Simulation summary

crystal; space group; case; functional; remark; result
B4 Nb2 Pt9; P4/mmm; (0 0 1) face; r²SCAN+rVV10; -; work function φ 4.89 eV
Mo2N3; P63/mcm; -; r2SCAN meta-GGA; -; cell volume per atom 10.0 Å^3/atom
Ca1 Li2 O4 Ti1; I-42m; -; r²SCAN+U; -; formation enthalpy -2.95 eV atom⁻¹
Hg9Zn11Se16S4; I-4; -; r²SCAN+rVV10; -; "modulus of rigidity (G) 21 GPa; E 58 GPa"
C2 N2 Si3 Zn1; P-4m2; -; r2SCAN meta-GGA; -; bulk elastic modulus 223 GPa
Zr4PbO2; P63/mmc; -; r2SCAN meta-GGA; -; "density 8.42 g cm⁻³; decomposition energy (negative if stable) 212 meV atom⁻¹; atomisation energy per atom 6.06 eV atom⁻¹; D(EF) 0.36 per eV per atom"
Ge1 Nb4 S4; I4/mcm; -; r2SCAN meta-GGA; -; magnetic moment per atom 0.00 Bohr magnetons per atom
Ag14 Ba2 Pd3; R-3m; (10-11) face; r2SCAN meta-GGA; -; E_surf 0.88 J/m²
O1 Sn16 Te15; Im-3m; -; HSEsol; -; cell volume per atom 29.7 Å^3/atom
zinc arsenate; R3; -; r2SCAN meta-GGA; -; bulk elastic modulus 62 GPa
Ge2 O3; R-3; -; r2SCAN meta-GGA; -; formation enthalpy -1.56 eV atom⁻¹
TiSiS; I4/mmm; -; r2SCAN meta-GGA; the magnetic order is undecided; magnetic moment per atom 0.08 Bohr magnetons per atom
Hf5 In5 Ru8; I4/m; -; r2SCAN meta-GGA; -; cell volume per atom 18.1 Å^3/atom
B2 Ge1 Mg1 O6; R-3; neutral missing oxygen atom; r²SCAN with the RPA's correction; -; formation energy of a neutral O vacancy including the random phase approximation correction 6.12 eV
Ge1 La17 Sc1 Si18 Zn17; Pm; -; r2SCAN meta-GGA; -; "modulus of rigidity (G) 62 GPa; E 148 GPa"
Al1 Pt2 Sr2; P3_121; -; r2SCAN meta-GGA; -; "modulus of rigidity (G) 30 GPa; E 78 GPa"